Simulation summary

Formula	Symmetry	Method	Formation energy [eV per atom]
RbCuZrTe3	Cmcm	r2SCANh	-1.0
CsAg2InS3	P21/c	r2SCAN+rVV10	-0.7
OsMo7S16	Amm2	r2SCAN+rVV10	-0.9
TbFe8Al4	I4/mmm	DFT (r2SCAN)	-0.2
Pd2AuTe6	P-31m	optB86b-vdW	-0.2
Ca3Ni2In3	C2/m	DFT (r2SCAN)	-0.4
Y5Nb2O12	P-1	DFT (r2SCAN)	-3.6
Lu2IrGa8	P4/mmm	DFT (r2SCAN)	-0.5
pyroxene-type BiGaO3	-	r2SCAN+rVV10	-1.7
NaRh4As12	Im-3	r2SCAN+rVV10	-0.5
Y2HgTl	Fm-3m	DFT (r2SCAN)	-0.5
Zn2Sn2Sb3N	C2	r2SCAN+rVV10	0.0